Relaxed structures from a DFT study of W substituting for Co at the Σ5 (310)[001] symmetric tilt grain boundary in fluorite CoSi2

They can include metastable forms and reference structures, such as a clean host or a free molecule. Learned potentials proposed many of the starting structures, and made any amorphous part.

A periodic cell (Co57Si116W), relaxed in r2SCAN with the first 30 atoms held:
174
Lattice="10.6311 0 0 0 8.4046 0 0 0 24.8159" pbc="T T T"
Co 2.725 0.786 0.029
Si 3.656 7.072 0.006
Co 8.019 0.847 0.064
Si 0.061 6.964 0.959
Si 1.296 2.67 1.147
Si 9.299 2.707 1.142
Si 6.72 2.503 1.173
Si 3.938 2.69 1.153
Co 5.468 6.508 1.215
Co 7.831 4.404 1.833
Si 4.041 0.046 1.969
Si 6.635 0.032 1.978
Si 9.235 0.237 1.963
Si 1.421 0.259 1.953
Co 2.629 4.325 1.968
Co 8.079 4.057 22.852
Si 1.355 8.123 22.975
Si 9.35 8.109 22.986
Si 1.401 2.174 23.518
Si 9.254 2.189 23.509
Co 5.449 6.568 23.541
Si 6.733 2.352 23.583
Si 3.936 2.537 23.591
Co 0.077 6.292 23.7
Co 10.608 3.738 24.37
Si 6.377 4.64 24.621
Co 4.04 4.792 24.641
Si 8.87 5.306 24.746
Si 1.798 5.151 24.792
Si 7.248 7.15 24.793
Co 5.315 1.774 2.72
Co 10.606 1.847 2.805
Si 1.353 5.988 2.818
Si 9.261 5.994 2.778
Si 3.975 5.967 2.872
Si 6.677 6.004 3.002
Si 9.238 3.523 3.612
Co 2.649 7.71 3.634
Si 1.335 3.504 3.656
Si 3.978 3.465 3.668
Si 6.618 3.475 3.655
Co 8.007 7.72 3.67
Co 10.597 5.18 4.444
Si 1.299 0.966 4.504
Si 3.994 0.971 4.486
Si 6.625 0.966 4.499
Si 9.322 0.984 4.521
Co 5.301 5.145 4.555
Co 2.641 2.632 5.333
Co 7.967 2.648 5.317
Si 3.961 6.846 5.343
Si 1.312 6.85 5.327
Si 9.308 6.858 5.347
Si 6.647 6.859 5.366
Si 1.306 4.335 6.144
Co 5.304 0.124 6.183
Co 10.621 0.112 6.207
Si 3.944 4.318 6.183
Si 6.666 4.331 6.192
Si 9.302 4.33 6.163
Si 1.313 1.805 7.028
Si 3.953 1.783 7.022
Si 6.656 1.794 7.032
Si 9.289 1.814 7.043
Co 2.614 6.011 7.039
Co 7.996 6.03 7.03
Co 5.31 3.478 7.824
Co 0.011 3.51 7.857
Si 1.274 7.664 7.905
Si 3.977 7.676 7.852
Si 6.627 7.682 7.873
Si 9.318 7.69 7.919
Si 6.641 5.153 8.643
Co 2.601 0.921 8.731
Si 3.97 5.137 8.661
Si 1.322 5.158 8.721
Si 9.322 5.18 8.69
Co 7.964 0.948 8.763
Si 3.955 2.636 9.418
Si 9.32 2.662 9.535
Si 1.289 2.66 9.569
Si 6.614 2.681 9.563
Co 5.297 6.8 9.575
Co 10.629 6.878 9.723
Si 3.971 0.084 10.349
Co 7.991 4.335 10.311
Si 6.579 0.083 10.367
Co 2.715 4.272 10.43
Si 1.372 0.203 10.486
Si 9.191 0.206 10.497
Co 5.188 1.843 11.128
Si 1.469 5.973 11.131
Si 9.113 6.03 11.126
Si 6.601 5.87 11.178
Si 3.956 6.039 11.156
Co 10.57 1.925 11.324
Si 1.758 3.117 12.206
Si 8.884 3.374 12.197
Si 4.291 3.765 12.249
Co 6.584 3.597 12.282
Si 3.392 1.286 12.385
Si 6.973 1.35 12.398
Co 2.719 7.542 12.434
Co 7.787 7.613 12.423
W 10.605 7.691 12.429
Si 10.58 1.643 13.441
Si 9.187 5.801 13.541
Co 5.176 1.873 13.615
Si 1.441 5.747 13.558
Si 6.642 5.707 13.56
Si 3.945 5.903 13.586
Co 2.721 4.028 14.207
Co 8.061 4.091 14.319
Si 1.528 8.257 14.361
Si 9.061 8.252 14.355
Si 4.031 8.385 14.388
Si 6.544 8.379 14.384
Co 0.009 6.644 15.033
Co 5.314 6.624 15.149
Si 1.395 2.445 15.248
Si 6.644 2.498 15.238
Si 9.247 2.443 15.286
Si 3.96 2.45 15.379
Co 7.947 0.731 16.042
Si 1.344 4.935 16.014
Si 9.323 4.951 16.041
Co 2.652 0.71 16.073
Si 3.99 4.939 16.054
Si 6.67 4.947 16.061
Co 0.028 3.258 16.861
Co 5.326 3.293 16.944
Si 1.305 7.434 16.87
Si 4.011 7.45 16.917
Si 6.625 7.45 16.904
Si 9.319 7.45 16.86
Si 1.328 1.559 17.746
Si 9.306 1.57 17.73
Co 2.648 5.774 17.705
Co 7.992 5.789 17.723
Si 4.002 1.568 17.771
Si 6.637 1.578 17.751
Si 9.3 4.072 18.544
Co 0.001 8.273 18.546
Si 1.343 4.077 18.564
Si 3.981 4.105 18.613
Si 6.659 4.117 18.603
Co 5.322 8.284 18.606
Co 2.658 2.388 19.423
Co 7.976 2.404 19.424
Si 1.341 6.598 19.425
Si 3.98 6.598 19.447
Si 9.309 6.603 19.421
Si 6.668 6.608 19.452
Si 1.351 0.681 20.233
Si 9.306 0.71 20.215
Co 10.618 4.89 20.222
Si 4.008 0.73 20.302
Si 6.641 0.733 20.283
Co 5.314 4.918 20.322
Si 1.278 3.166 21.066
Si 9.332 3.184 21.085
Si 3.93 3.259 21.105
Si 6.689 3.258 21.114
Co 2.672 7.452 21.169
Co 8.03 7.479 21.156
Si 1.326 5.754 21.85
Si 6.737 5.721 21.893
Si 9.328 5.734 21.916
Co 0 1.369 21.957
Co 5.316 1.635 22.036
Si 3.955 5.671 22.054
Co 2.458 4.043 22.776
Si 4.029 8.322 22.782
Si 6.656 8.323 22.751

A periodic cell (Co57Si116W), relaxed in r2SCAN with the first 30 atoms held:
174
Lattice="10.6311 0 0 0 8.4046 0 0 0 24.8159" pbc="T T T"
Co 2.725 0.786 0.029
Si 3.656 7.072 0.006
Co 8.019 0.847 0.064
Si 0.061 6.964 0.959
Si 1.296 2.67 1.147
Si 9.299 2.707 1.142
Si 6.72 2.503 1.173
Si 3.938 2.69 1.153
Co 5.468 6.508 1.215
Co 7.831 4.404 1.833
Si 4.041 0.046 1.969
Si 6.635 0.032 1.978
Si 9.235 0.237 1.963
Si 1.421 0.259 1.953
Co 2.629 4.325 1.968
Co 8.079 4.057 22.852
Si 1.355 8.123 22.975
Si 9.35 8.109 22.986
Si 1.401 2.174 23.518
Si 9.254 2.189 23.509
Co 5.449 6.568 23.541
Si 6.733 2.352 23.583
Si 3.936 2.537 23.591
Co 0.077 6.292 23.7
Co 10.608 3.738 24.37
Si 6.377 4.64 24.621
Co 4.04 4.792 24.641
Si 8.87 5.306 24.746
Si 1.798 5.151 24.792
Si 7.248 7.15 24.793
Co 5.314 1.774 2.717
Co 10.604 1.852 2.802
Si 1.353 5.991 2.812
Si 9.257 5.998 2.773
Si 3.974 5.968 2.869
Si 6.675 6.003 3.001
Si 6.609 3.48 3.649
Si 9.232 3.527 3.61
Co 2.651 7.713 3.629
Si 1.336 3.507 3.655
Si 3.98 3.468 3.663
Co 7.998 7.721 3.666
Co 10.594 5.188 4.435
Si 1.305 0.978 4.49
Si 3.993 0.977 4.484
Si 6.62 0.971 4.497
Si 9.305 0.997 4.504
Co 5.298 5.144 4.553
Co 2.654 2.639 5.332
Co 7.944 2.657 5.313
Si 1.313 6.857 5.315
Si 3.971 6.856 5.333
Si 9.292 6.863 5.343
Si 6.633 6.866 5.359
Si 1.316 4.349 6.127
Si 9.274 4.346 6.137
Co 5.301 0.14 6.186
Co 10.613 0.129 6.172
Si 3.962 4.313 6.2
Si 6.634 4.324 6.211
Si 1.308 1.814 7
Si 3.961 1.807 7.044
Si 6.637 1.817 7.044
Si 9.271 1.815 7.016
Co 2.638 6.016 7.015
Co 7.962 6.024 7.02
Co 10.618 3.52 7.799
Si 1.3 7.691 7.828
Si 3.979 7.677 7.849
Co 5.305 3.502 7.9
Si 6.62 7.684 7.866
Si 9.27 7.721 7.853
Co 2.595 0.927 8.719
Si 3.921 5.144 8.698
Si 6.681 5.149 8.697
Si 1.283 5.207 8.659
Si 9.306 5.207 8.67
Co 7.956 0.964 8.763
Si 1.29 2.667 9.473
Si 3.901 2.672 9.48
Si 9.306 2.672 9.467
Si 6.635 2.71 9.623
Co 5.298 6.781 9.601
Co 10.609 6.966 9.563
Si 3.938 0.072 10.322
Si 6.558 0.095 10.3
Co 2.526 4.328 10.429
Co 8.081 4.337 10.425
Si 1.278 0.253 10.51
Si 9.284 0.264 10.561
Co 5.167 1.807 11.145
Si 1.424 6.223 11.088
Si 9.197 6.204 11.11
Si 3.921 6.011 11.165
Si 6.674 5.961 11.204
Co 10.617 2.066 11.278
Co 0.07 4.672 11.877
Si 4.06 3.698 12.166
Si 3.384 1.17 12.395
Si 7.001 1.159 12.389
Si 1.722 3.095 12.399
Si 9.01 3.226 12.421
W 6.601 3.551 12.383
Co 2.634 7.49 12.498
Co 7.955 7.572 12.468
Si 10.585 1.4 13.371
Si 1.332 5.689 13.539
Si 9.394 5.736 13.536
Co 5.172 1.757 13.628
Si 3.946 5.86 13.604
Si 6.743 5.888 13.616
Co 2.768 4.009 14.265
Co 8.007 4.144 14.351
Si 1.421 8.16 14.382
Si 9.213 8.152 14.376
Si 3.979 8.328 14.422
Si 6.576 8.356 14.429
Si 1.376 2.399 15.197
Si 9.281 2.443 15.22
Si 6.646 2.486 15.21
Co 0.041 6.564 15.212
Co 5.321 6.63 15.183
Si 3.974 2.389 15.397
Co 7.979 0.728 16.028
Si 1.397 4.883 16.033
Co 2.628 0.684 16.095
Si 4.02 4.912 16.063
Si 6.668 4.942 16.101
Si 9.305 4.924 16.086
Co 0.033 3.222 16.851
Si 1.331 7.399 16.924
Si 4.009 7.435 16.938
Si 9.316 7.437 16.897
Si 6.649 7.452 16.928
Co 5.346 3.261 16.957
Si 6.658 1.554 17.749
Si 9.314 1.553 17.73
Co 2.692 5.737 17.735
Si 1.331 1.544 17.76
Si 4.004 1.545 17.776
Co 7.979 5.779 17.766
Si 9.307 4.052 18.541
Si 1.35 4.055 18.559
Si 4.002 4.069 18.626
Si 6.662 4.098 18.62
Co 0.01 8.269 18.579
Co 5.331 8.274 18.62
Co 2.664 2.372 19.435
Co 7.983 2.39 19.431
Si 1.354 6.581 19.427
Si 9.315 6.596 19.436
Si 3.997 6.587 19.47
Si 6.665 6.6 19.477
Si 9.307 0.704 20.225
Co 10.623 4.878 20.219
Si 1.36 0.672 20.253
Si 4.012 0.72 20.308
Si 6.648 0.727 20.288
Co 5.319 4.899 20.335
Si 1.282 3.16 21.067
Si 3.93 3.249 21.114
Si 6.698 3.248 21.119
Si 9.335 3.179 21.089
Co 2.676 7.442 21.175
Co 8.032 7.474 21.166
Si 1.323 5.749 21.851
Si 6.737 5.714 21.903
Si 9.335 5.727 21.915
Co 0 1.369 21.961
Co 5.318 1.63 22.038
Si 3.96 5.663 22.058
Co 2.456 4.042 22.778
Si 4.031 8.319 22.785
Si 6.658 8.322 22.757

A periodic cell (Co57Si116W), relaxed in r2SCAN with the first 30 atoms held:
174
Lattice="10.6311 0 0 0 8.4046 0 0 0 24.8159" pbc="T T T"
Co 2.725 0.786 0.029
Si 3.656 7.072 0.006
Co 8.019 0.847 0.064
Si 0.061 6.964 0.959
Si 1.296 2.67 1.147
Si 9.299 2.707 1.142
Si 6.72 2.503 1.173
Si 3.938 2.69 1.153
Co 5.468 6.508 1.215
Co 7.831 4.404 1.833
Si 4.041 0.046 1.969
Si 6.635 0.032 1.978
Si 9.235 0.237 1.963
Si 1.421 0.259 1.953
Co 2.629 4.325 1.968
Co 8.079 4.057 22.852
Si 1.355 8.123 22.975
Si 9.35 8.109 22.986
Si 1.401 2.174 23.518
Si 9.254 2.189 23.509
Co 5.449 6.568 23.541
Si 6.733 2.352 23.583
Si 3.936 2.537 23.591
Co 0.077 6.292 23.7
Co 10.608 3.738 24.37
Si 6.377 4.64 24.621
Co 4.04 4.792 24.641
Si 8.87 5.306 24.746
Si 1.798 5.151 24.792
Si 7.248 7.15 24.793
Co 5.316 1.775 2.713
Co 10.607 1.854 2.798
Si 1.359 5.994 2.808
Si 9.258 6.001 2.769
Si 3.974 5.968 2.865
Si 6.685 6.01 2.997
Si 6.612 3.485 3.638
Si 9.239 3.536 3.601
Co 2.658 7.716 3.624
Si 1.341 3.509 3.653
Si 3.987 3.471 3.658
Co 8.004 7.726 3.667
Co 10.6 5.193 4.43
Si 1.319 0.987 4.478
Si 4 0.982 4.479
Si 6.623 0.976 4.492
Si 9.305 1.007 4.493
Co 5.308 5.149 4.543
Co 2.666 2.644 5.324
Co 7.947 2.674 5.294
Si 1.327 6.856 5.303
Si 3.987 6.862 5.32
Si 9.302 6.867 5.34
Si 6.642 6.871 5.364
Co 0 0.14 6.147
Si 1.333 4.359 6.117
Si 9.293 4.351 6.135
Co 5.303 0.143 6.182
Si 3.98 4.311 6.187
Si 6.647 4.342 6.204
Si 1.335 1.816 6.995
Si 3.962 1.809 7.039
Si 6.618 1.843 7.005
Si 9.289 1.829 6.97
Co 2.675 6.015 6.997
Co 7.976 6.031 7.024
Co 0.024 3.516 7.792
Si 1.356 7.7 7.759
Si 9.275 7.742 7.827
Co 5.31 3.523 7.899
Si 3.995 7.69 7.861
Si 6.613 7.684 7.883
Si 9.364 5.226 8.642
Co 2.593 0.93 8.745
Co 7.924 0.995 8.678
Si 1.334 5.196 8.656
Si 3.943 5.171 8.704
Si 6.711 5.159 8.705
Si 9.311 2.636 9.38
Si 3.887 2.694 9.44
Si 1.28 2.665 9.517
Co 0.071 7.003 9.469
Si 6.636 2.726 9.623
Co 5.319 6.798 9.63
Si 3.974 0.106 10.337
Si 9.312 0.212 10.349
Si 6.584 0.19 10.352
Co 2.575 4.311 10.45
Co 8.196 4.293 10.369
Si 1.28 0.267 10.57
Si 9.358 6.124 11.047
Co 5.116 1.908 11.129
Si 1.371 6.169 11.086
Si 6.724 5.855 11.16
Si 3.893 6.064 11.172
Co 10.473 2.057 11.272
Co 0.086 4.58 12.006
Co 6.54 3.708 12.219
Si 4.227 3.828 12.241
Si 1.745 3.005 12.292
Si 3.35 1.239 12.386
Si 8.814 3.295 12.413
W 8.018 7.739 12.409
Si 6.893 1.497 12.455
Co 2.583 7.537 12.481
Si 10.435 1.313 13.331
Co 5.073 1.998 13.636
Si 1.319 5.704 13.575
Si 6.698 5.723 13.561
Si 9.36 5.709 13.562
Si 3.885 5.908 13.595
Co 2.762 3.979 14.238
Si 6.54 0.025 14.424
Co 7.973 4.038 14.386
Si 1.361 8.166 14.384
Si 3.969 8.39 14.393
Si 9.204 8.104 14.565
Co 5.293 6.639 15.133
Si 1.349 2.385 15.198
Si 9.264 2.378 15.234
Si 6.618 2.433 15.322
Co 0.025 6.526 15.272
Si 3.909 2.41 15.45
Si 1.401 4.855 16.044
Co 2.603 0.674 16.088
Co 7.934 0.703 16.126
Si 3.998 4.928 16.062
Si 6.627 4.936 16.079
Si 9.257 4.877 16.075
Co 0.019 3.201 16.845
Si 1.324 7.393 16.948
Si 3.99 7.431 16.928
Si 6.608 7.415 16.919
Co 5.295 3.268 16.987
Si 9.291 7.401 16.966
Co 2.683 5.733 17.746
Si 1.32 1.532 17.775
Si 3.972 1.526 17.794
Si 9.304 1.545 17.763
Si 6.613 1.561 17.796
Co 7.944 5.743 17.766
Si 9.295 4.04 18.546
Si 1.334 4.043 18.556
Si 6.638 4.083 18.638
Co 0.001 8.26 18.602
Co 5.308 8.258 18.624
Si 3.977 4.072 18.657
Co 2.649 2.367 19.448
Co 7.97 2.386 19.449
Si 1.346 6.572 19.438
Si 9.295 6.575 19.439
Si 3.981 6.578 19.48
Si 6.65 6.59 19.48
Si 9.296 0.701 20.243
Co 10.614 4.87 20.218
Si 1.353 0.665 20.266
Si 4.001 0.714 20.317
Si 6.633 0.715 20.296
Co 5.306 4.897 20.353
Si 1.272 3.159 21.077
Si 3.918 3.244 21.123
Si 6.689 3.246 21.129
Si 9.329 3.175 21.095
Co 2.67 7.436 21.185
Co 8.023 7.465 21.166
Si 1.315 5.742 21.853
Si 6.737 5.709 21.909
Si 9.331 5.725 21.92
Co 10.629 1.367 21.968
Co 5.313 1.627 22.042
Si 3.95 5.658 22.071
Co 2.45 4.04 22.785
Si 4.027 8.318 22.79
Si 6.656 8.322 22.76

A periodic cell (Co57Si116W), relaxed in r2SCAN with the first 30 atoms held:
174
Lattice="10.6311 0 0 0 8.4046 0 0 0 24.8159" pbc="T T T"
Co 2.725 0.786 0.029
Si 3.656 7.072 0.006
Co 8.019 0.847 0.064
Si 0.061 6.964 0.959
Si 1.296 2.67 1.147
Si 9.299 2.707 1.142
Si 6.72 2.503 1.173
Si 3.938 2.69 1.153
Co 5.468 6.508 1.215
Co 7.831 4.404 1.833
Si 4.041 0.046 1.969
Si 6.635 0.032 1.978
Si 9.235 0.237 1.963
Si 1.421 0.259 1.953
Co 2.629 4.325 1.968
Co 8.079 4.057 22.852
Si 1.355 8.123 22.975
Si 9.35 8.109 22.986
Si 1.401 2.174 23.518
Si 9.254 2.189 23.509
Co 5.449 6.568 23.541
Si 6.733 2.352 23.583
Si 3.936 2.537 23.591
Co 0.077 6.292 23.7
Co 10.608 3.738 24.37
Si 6.377 4.64 24.621
Co 4.04 4.792 24.641
Si 8.87 5.306 24.746
Si 1.798 5.151 24.792
Si 7.248 7.15 24.793
Co 5.317 1.769 2.715
Co 10.608 1.845 2.802
Si 1.357 5.989 2.807
Si 9.263 5.992 2.769
Si 3.977 5.962 2.869
Si 6.679 6 2.997
Si 1.341 3.498 3.646
Si 6.618 3.47 3.647
Si 9.237 3.521 3.608
Co 2.656 7.698 3.638
Si 3.989 3.462 3.653
Co 8.008 7.713 3.663
Co 10.605 5.179 4.427
Si 1.306 0.958 4.485
Si 4.005 0.955 4.477
Si 6.628 0.959 4.493
Si 9.318 0.981 4.505
Co 5.306 5.133 4.545
Co 2.666 2.626 5.312
Co 7.956 2.643 5.306
Si 1.334 6.825 5.337
Si 9.3 6.841 5.338
Si 3.968 6.825 5.354
Si 6.649 6.846 5.356
Si 1.33 4.332 6.109
Si 9.293 4.332 6.131
Co 5.321 0.106 6.18
Co 10.617 0.093 6.178
Si 3.977 4.293 6.186
Si 6.655 4.316 6.199
Si 1.329 1.765 6.956
Si 3.984 1.77 6.989
Si 6.653 1.791 7.039
Si 9.278 1.791 7.004
Co 7.979 6.015 7.02
Co 2.651 5.958 7.073
Co 0.022 3.49 7.769
Si 1.282 7.628 7.843
Co 5.325 3.491 7.871
Si 4.023 7.627 7.855
Si 6.632 7.666 7.89
Si 9.297 7.694 7.889
Co 2.621 0.847 8.645
Si 9.351 5.185 8.639
Si 1.344 5.109 8.749
Si 6.696 5.146 8.698
Co 7.959 0.945 8.769
Si 3.957 5.096 8.756
Si 1.285 2.547 9.359
Si 3.944 2.558 9.355
Si 9.303 2.66 9.426
Si 6.683 2.727 9.61
Co 5.301 6.769 9.638
Co 0.019 6.87 9.616
Si 3.962 0.1 10.35
Si 6.565 0.118 10.366
Co 8.162 4.358 10.365
Si 1.309 0.23 10.49
Si 9.323 0.277 10.515
W 2.579 3.884 11.005
Co 5.137 1.957 11.127
Si 1.496 6.21 11.116
Si 9.106 6.286 11.126
Co 0.01 2.138 11.215
Si 6.672 5.855 11.2
Si 3.959 6.05 11.236
Co 10.598 4.811 11.9
Si 3.333 1.471 12.332
Co 6.673 3.626 12.303
Si 6.955 1.363 12.38
Si 8.901 3.322 12.419
Co 2.626 7.713 12.413
Co 7.873 7.681 12.434
Si 4.511 3.843 12.586
Si 1.177 3.211 12.9
Si 10.426 1.327 13.263
Si 1.291 5.854 13.54
Co 5.2 1.856 13.632
Si 6.675 5.759 13.59
Si 9.312 5.8 13.568
Si 3.895 6.063 13.608
Co 2.755 4.157 14.186
Si 6.562 0.006 14.391
Si 3.982 0.053 14.373
Co 8.013 4.142 14.412
Si 9.115 8.166 14.414
Si 1.38 8.265 14.351
Si 9.245 2.436 15.227
Si 1.356 2.466 15.218
Co 0 6.642 15.215
Co 5.303 6.69 15.171
Si 6.647 2.49 15.284
Si 3.948 2.49 15.361
Co 2.609 0.765 16.048
Si 1.356 4.962 16.048
Co 7.949 0.737 16.068
Si 3.992 4.984 16.07
Si 6.636 4.988 16.09
Si 9.292 4.958 16.082
Co 0.026 3.249 16.832
Si 1.319 7.47 16.915
Si 3.983 7.5 16.92
Si 6.619 7.47 16.928
Si 9.295 7.464 16.93
Co 5.299 3.313 16.952
Si 9.3 1.584 17.739
Co 2.666 5.793 17.729
Si 1.318 1.569 17.775
Si 3.981 1.582 17.763
Si 6.624 1.596 17.757
Co 7.96 5.795 17.764
Si 9.295 4.075 18.538
Si 1.334 4.089 18.556
Si 3.973 4.116 18.632
Si 6.642 4.117 18.618
Co 5.305 8.306 18.617
Co 10.628 8.298 18.593
Co 2.654 2.404 19.433
Co 7.967 2.415 19.433
Si 1.336 6.607 19.432
Si 9.303 6.612 19.434
Si 3.983 6.616 19.467
Si 6.645 6.626 19.471
Si 9.288 0.727 20.237
Co 10.612 4.894 20.218
Si 1.359 0.695 20.254
Si 3.996 0.744 20.307
Si 6.636 0.743 20.288
Co 5.307 4.923 20.336
Si 1.272 3.177 21.07
Si 9.33 3.191 21.088
Si 3.927 3.266 21.114
Si 6.683 3.264 21.121
Co 2.668 7.457 21.176
Co 8.02 7.485 21.164
Si 1.32 5.755 21.848
Si 6.736 5.722 21.9
Si 9.326 5.737 21.917
Co 10.629 1.376 21.962
Co 5.312 1.638 22.038
Si 3.949 5.676 22.06
Co 2.453 4.048 22.781
Si 4.029 8.324 22.786
Si 6.652 8.328 22.758

A periodic cell (Co57Si116W), relaxed in r2SCAN with the first 30 atoms held:
174
Lattice="10.6311 0 0 0 8.4046 0 0 0 24.8159" pbc="T T T"
Co 2.725 0.786 0.029
Si 3.656 7.072 0.006
Co 8.019 0.847 0.064
Si 0.061 6.964 0.959
Si 1.296 2.67 1.147
Si 9.299 2.707 1.142
Si 6.72 2.503 1.173
Si 3.938 2.69 1.153
Co 5.468 6.508 1.215
Co 7.831 4.404 1.833
Si 4.041 0.046 1.969
Si 6.635 0.032 1.978
Si 9.235 0.237 1.963
Si 1.421 0.259 1.953
Co 2.629 4.325 1.968
Co 8.079 4.057 22.852
Si 1.355 8.123 22.975
Si 9.35 8.109 22.986
Si 1.401 2.174 23.518
Si 9.254 2.189 23.509
Co 5.449 6.568 23.541
Si 6.733 2.352 23.583
Si 3.936 2.537 23.591
Co 0.077 6.292 23.7
Co 10.608 3.738 24.37
Si 6.377 4.64 24.621
Co 4.04 4.792 24.641
Si 8.87 5.306 24.746
Si 1.798 5.151 24.792
Si 7.248 7.15 24.793
Co 5.315 1.782 2.722
Co 10.605 1.863 2.805
Si 1.362 6.007 2.819
Si 9.254 6.013 2.781
Si 3.971 5.98 2.878
Si 6.682 6.019 3.006
Si 9.238 3.548 3.622
Co 2.655 7.737 3.635
Si 1.334 3.526 3.667
Si 3.988 3.487 3.67
Si 6.61 3.498 3.658
Co 7.999 7.745 3.674
Co 10.598 5.221 4.448
Si 1.316 1.015 4.497
Si 3.997 1.006 4.502
Si 6.624 1.003 4.514
Si 9.3 1.032 4.513
Co 5.303 5.172 4.565
Co 7.942 2.697 5.334
Si 1.316 6.902 5.328
Si 3.986 6.901 5.34
Co 2.668 2.677 5.351
Si 6.624 6.911 5.366
Si 9.302 6.909 5.357
Si 1.336 4.404 6.14
Co 5.305 0.185 6.219
Co 10.621 0.19 6.184
Si 3.972 4.356 6.222
Si 6.638 4.371 6.234
Si 9.27 4.403 6.154
Si 1.317 1.878 7.02
Si 9.281 1.884 7.033
Co 2.665 6.082 7.023
Co 7.945 6.098 7.031
Si 3.972 1.867 7.084
Si 6.638 1.872 7.08
Co 0.004 3.592 7.817
Si 1.338 7.771 7.826
Si 9.255 7.8 7.847
Si 3.985 7.756 7.905
Si 6.615 7.762 7.934
Co 5.312 3.564 7.951
Si 9.348 5.317 8.648
Si 3.96 5.241 8.703
Si 6.666 5.241 8.708
Si 1.289 5.303 8.664
Co 2.595 1.019 8.777
Co 7.964 1.041 8.808
Si 9.329 2.734 9.487
Si 1.293 2.753 9.514
Si 3.922 2.751 9.547
Co 10.62 7.127 9.55
Si 6.647 2.808 9.697
Co 5.29 6.903 9.709
Co 8.165 4.454 10.346
Si 3.872 0.214 10.412
Si 6.681 0.213 10.434
Co 2.541 4.441 10.42
Si 1.285 0.385 10.617
Si 9.281 0.376 10.637
Si 3.788 6.12 11.132
Si 1.339 6.332 11.11
Si 9.195 6.338 11.088
Co 5.189 1.834 11.247
Si 6.684 5.881 11.179
Co 10.6 2.172 11.335
Co 10.595 4.774 11.873
Si 4.175 3.763 12.077
Co 6.58 3.698 12.179
Si 1.655 3.327 12.303
Si 8.846 3.317 12.3
W 5.317 7.681 12.441
Co 2.555 7.694 12.494
Co 8.018 7.694 12.473
Si 3.667 1.373 12.748
Si 6.828 1.479 12.724
Si 10.602 1.503 13.4
Si 6.69 5.62 13.532
Si 1.268 5.696 13.534
Si 9.312 5.746 13.537
Si 3.825 5.824 13.575
Co 2.742 3.973 14.201
Co 8.005 4.029 14.352
Si 1.32 8.169 14.405
Si 6.817 8.222 14.447
Si 9.299 8.156 14.382
Si 3.828 8.221 14.492
Co 5.31 6.63 15.047
Si 3.935 2.29 15.207
Si 6.711 2.328 15.18
Si 1.368 2.387 15.237
Co 0.013 6.512 15.218
Si 9.288 2.39 15.264
Si 1.377 4.84 16.03
Si 4.011 4.871 16.013
Si 6.643 4.888 16.039
Co 2.615 0.64 16.12
Co 8.018 0.641 16.099
Si 9.293 4.851 16.062
Co 5.322 3.148 16.779
Co 0.031 3.185 16.887
Si 1.32 7.348 16.934
Si 4.012 7.372 16.941
Si 6.63 7.378 16.918
Si 9.329 7.355 16.93
Si 6.655 1.506 17.748
Co 2.71 5.682 17.711
Co 7.936 5.703 17.731
Si 1.322 1.503 17.782
Si 3.996 1.503 17.752
Si 9.326 1.513 17.767
Si 6.62 4.008 18.548
Si 1.352 4.026 18.573
Si 4.02 3.995 18.557
Si 9.296 4.025 18.555
Co 0.011 8.218 18.593
Co 5.325 8.225 18.598
Co 2.676 2.338 19.426
Co 7.968 2.356 19.429
Si 1.368 6.537 19.423
Si 9.289 6.545 19.42
Si 3.99 6.544 19.467
Si 6.663 6.556 19.464
Si 9.304 0.671 20.237
Co 10.622 4.857 20.224
Si 1.359 0.644 20.258
Si 4.021 0.688 20.297
Si 6.635 0.693 20.281
Co 5.317 4.843 20.278
Si 1.289 3.138 21.06
Si 3.926 3.224 21.103
Si 6.699 3.223 21.113
Si 9.327 3.16 21.083
Co 2.682 7.42 21.174
Co 8.017 7.446 21.158
Si 1.322 5.739 21.854
Si 6.707 5.684 21.883
Si 9.331 5.717 21.914
Co 0 1.361 21.961
Co 5.317 1.616 22.037
Si 3.985 5.641 22.036
Co 2.464 4.035 22.771
Si 4.029 8.309 22.783
Si 6.66 8.314 22.755
